Computed values

According to transition-state theory on rev-vdW-DF2//r²SCAN+rVV10, the reaction [C2H5S]* + Ru(tmm)(CO)3 → [C2H5S]Ru(tmm)(CO)2* + CO (Ru(tmm)(CO)3 = tricarbonyl(trimethylenemethane)ruthenium) at a full inhibitor layer of diethyl sulfide (bound by Et2S → C2H5S* + C2H5*; 2.2 per nm²) on clean (100) surface of TiN (1.78 nm² supercell, gas pressure 10 Pa) (remark: not checked against measurements; a higher saddle may lie on the way; an unconfirmed saddle; with estimated vibrations) has a log10 of the fraction of impinging molecules that react at 250 °C of -16.4.

According to transition-state theory on HSE06-D3(BJ)//r²SCAN+rVV10, triisobutylaluminium adsorbed on a full inhibitor layer of (dimethylamino)trimethylsilane (bound by SiMe3(NMe2) + H* → SiC3H9* + C2H7N; 2.8 per nm²) on OH-terminated amorphous SiO2 (4.1 OH nm⁻²) (1.45 nm² supercell, gas pressure 10 Pa) (remark: not checked against measurements; one patch of a glass that a learned potential made; the slab has a lower form; with estimated vibrations) has a common logarithm of the fraction of sites occupied by the intact molecule at equilibrium at 250 °C, disregarding reactions of -8.5.

At the transition-state theory on optB88-vdW//r²SCAN+rVV10 level, the reaction Ru(EtCp)2 → C14H17Ru* + H* (by C-H scission; Ru(EtCp)2 = bis(ethylcyclopentadienyl)ruthenium) at a full inhibitor layer of aniline (bound by aniline → C6H6N* + ½ H2; 3.3 per nm²) on clean Ru(10-10) (0.92 nm² supercell, gas pressure 10 Pa) (remark: not checked against measurements; crowded by its periodic images; its electronic state is in doubt; r2SCAN+rVV10's magnetism here may be an artefact; the inhibitors move aside, over an unknown barrier; with estimated vibrations) shows an Arrhenius activation energy at 250 °C, relative to the adsorbed state of 1.85 eV and a log10 of the first-order rate constant for reaction of the adsorbed species, in s⁻¹, at 250 °C of -4.2.

According to transition-state theory on HSE06-D3(BJ)//r²SCAN+rVV10, (cyclopentadienyl)tris(dimethylamido)hafnium adsorbed on a full inhibitor layer of trimethoxy(phenyl)silane (bound by SiPh(OMe)3 + H* → SiC8H11O2* + CH4O; 2.5 per nm²), less one molecule per cell, on OH-terminated amorphous HfO2 (6.7 OH nm⁻²) (supercell area of 1.19 nm²) (remark: not checked against measurements; one patch of a glass that a learned potential made; the reference layer relaxed to a lower form; with estimated vibrations) has a k_B T² d ln k_des/dT for molecular desorption at 250 °C of 1.04 eV, a log10 of the molecular desorption rate constant in s⁻¹ at 150 °C of 6.7, a log10 of the molecular desorption rate constant in s⁻¹ at 250 °C of 9.1 and a log10 of the molecular desorption rate constant in s⁻¹ at 350 °C of 10.7.

At the transition-state theory on rev-vdW-DF2//r²SCAN+rVV10 level, hydridodimethylaluminium adsorbed on a full inhibitor layer of butanethiol (bound by BuSH → C4H9S* + ½ H2; 6.1 per nm²), less one molecule per cell, on bare Cu(111) (1.48 nm² cell, gas at 10 Pa) (remark: not checked against measurements; with estimated vibrations) shows a common logarithm of the fraction of sites occupied by the intact molecule at equilibrium at 250 °C, disregarding reactions of -0.3.

At the optB88-vdW//r²SCAN+rVV10 level, the reaction Hf(MeCp)2Me2 → C14H19Hf* + H* (by C-H scission; Hf(MeCp)2Me2 = dimethylbis(methylcyclopentadienyl)hafnium) at a full inhibitor layer of butanethiol (bound by BuSH → C4H9S* + ½ H2; 6.1 per nm²), less one molecule per cell, on clean W(110) (supercell area of 1.48 nm²) (remark: not checked against measurements; a product has no bond to the surface, and might desorb; the reference layer relaxed to a lower form) shows a final-state energy with products adsorbed, relative to reactants at infinite separation of 0.36 eV.